First-principles data

Q: What does HSE06 + SOC give for CsMo3S3 in P63/m?
A: The undoped Seebeck coefficient at 300 K is 0 μV K⁻¹, the undoped Seebeck coefficient at 600 K is -2 μV K⁻¹ and the undoped Seebeck coefficient at 900 K is -2 μV K⁻¹.

Q: What does r2SCAN + SOC give for Bi2O6Sr in P63/mcm, No. 193?
A: The undoped Seebeck coefficient at 900 K is -719 μV K⁻¹.